compound & symmetry & case & theory & remark & result \\
\hline
MoCs$_{2}$O$_{3}$ & Cmcm, no. 63 & - & r2SCAN+U & - & net magnetization 0.00 μ_B/atom \\
MgAgYTe$_{3}$ & R3m, no. 160 & temperature: 600, bands: hse06, carriers: electrons, doping: 19 & strained cells' levels (r2SCAN, without spin-orbit coupling) & - & electron deformation potential 1.3 eV \\
pyrochlore Sn$_{2}$Lu$_{2}$O$_{7}$ & - & - & Boltzmann equation in r2SCAN & - & relative coherence contribution to the lattice thermal conductivity at 300 K (BTE, r2SCAN) 25.20 %; ratio of largest to smallest principal lattice thermal conductivity at 300 K from the phonon Boltzmann equation at the r²SCAN level 1.00; smallest principal value of the lattice thermal conductivity tensor at 300 K calculated with the r²SCAN functional 2.30 W/m-K; mean fractional phonon linewidth at T = 300 K from r²SCAN Boltzmann transport calculations 5.55 %; Tr(κ$_{L}$)/3 at 300 K from DFT (r2SCAN) and the Boltzmann transport equation 2.33 W/m-K \\
Cs$_{4}$TeI$_{2}$ & Cmmm, no. 65 & - & r²SCAN & - & net magnetization 0.00 μ_B/atom \\
Ga3AsSe3 & R3m & - & a fit to the RPA's screening (on r2SCAN's bands) & - & inverse screening radius 1.21 Å⁻¹ \\
NaCl-type ScSe & - & spin-orbit: if heavy & linear response in r2SCAN & - & electron-phonon mass enhancement parameter λ 1.50 \\
SnAl$_{2}$Te & I$\bar{4}$2d, no. 122 & - & HSE06+D3 & - & heat of formation -0.10 eV per atom \\
Pb$_{2}$SrO & I4/mmm, no. 139 & - & r2SCAN+rVV10 & - & net magnetization 0.00 μ_B/atom \\
Al4GeSiTe2 & I-4 & - & r2SCAN+rVV10 & - & heat of formation -0.21 eV per atom \\
BaCu3S3 & Pm-3n & - & r²SCAN & - & bulk modulus B$_{0}$ 78 GPa \\
Hf$_{16}$N$_{15}$ & Im$\bar{3}$m, no. 229 & - & r²SCAN & - & heat of formation -1.84 eV per atom \\
CsGa5Te8 & I-4m2 & - & r2SCAN+rVV10 & - & heat of formation -0.52 eV per atom \\
AgBa$_{2}$O$_{4}$ & I4/mmm, no. 139 & spin-orbit: if heavy & isotropic Eliashberg theory in r2SCAN & - & superconducting transition temperature from isotropic Eliashberg theory 0.0 K \\
TaV3O8 & Immm & - & r2SCAN+U & - & largest local moment 1.43 μ_B; μ$_{0M}$ 0.37 T; min(E$_{non}$-FM) − E$_{FM}$ 8 meV per magnetic atom \\
Al$_{2}$GaLiO$_{5}$ & Ima2, no. 46 & - & r²SCAN & - & static ε$_{r}$ 11.7 \\
Mg3VO4 & Pm-3m & temperature: 300 & Boltzmann equation in PET-OMat, on a structure that the potential relaxed and DFT didn't & without scattering by spins & κ$_{L}$ along b at 300 K (BTE, MLIP) 26.93 W/m-K; lattice thermal conductivity along the c axis at 300 K (BTE, MLIP) 26.93 W/m-K \\
GaLiSi$_{5}$As$_{6}$ & P31m, no. 157 & - & r²SCAN & - & heat of formation -0.21 eV per atom \\
cinnabar HgTe & P3121 & temperature: 600, bands: hse06, carriers: holes, doping: 19 & r2SCAN's bands fitted to HSE06's (with spin-orbit coupling) & - & band gap used in the calculation (HSE06 with spin-orbit coupling) 1.19 eV \\
Cu$_{3}$PSe$_{3}$S & Cm, no. 8 & - & r²SCAN & - & largest principal value of the r2SCAN BTE lattice thermal conductivity tensor at 300 K 3.15 W/m-K \\
ordered Hg$_{0.25}$Zn$_{0.75}$Te & I$\bar{4}$2m, no. 121 & - & r2SCAN+rVV10 & - & heat of formation -0.44 eV per atom \\
Sb$_{3}$Te & R$\bar{3}$m, no. 166 & - & r²SCAN & - & calculated electronic band gap 0.00 eV \\
lithium niobite (NbLiO$_{2}$) & - & - & r2SCAN+rVV10 & - & volumetric mass density 5.80 g/cm3; signed distance to the hull of all other phases (positive above) -123 meV per atom; E$_{coh}$ 6.16 eV per atom \\
MgLa$_{2}$NS$_{2}$ & P$\bar{3}$m1, no. 164 & - & r2SCAN+rVV10 & - & width of the hyperbolic energy window 0.66 eV; metric chroma (C*) 15; L* value 43; CIELAB red–green component 12; b* -10; minimum plasma frequency over polarization directions 0.97 eV \\
BiCoZr & F$\bar{4}$3m, no. 216 & - & Meep, on r2SCAN with the gap of HSE06 & - & ER of the wire-grid polarizer (WGP) at 365 nm 45.3 dB; wire grid polarizer transmission (365 nm) 61 % \\